DFT results

- BiSn2S4 in R-3m: r²SCAN+rVV10 volume 25 Å³/atom